Calculated properties

crystal & case & method & remark & change in zero-point energy upon adsorption, before any reaction [eV] \\
\hline
(0001) surface of α-Al2O3, hydroxylated with 15.3 bridging OH per nm² & reaction O-H* + InMe2(dmp) → O-InMe(dmp)* + CH4 (first ligand exchange; dmp = 3-dimethylaminopropyl), cell area 1.37 nm² & r²SCAN+rVV10 & a bond of the adsorbed molecule has already changed & 0.03 \\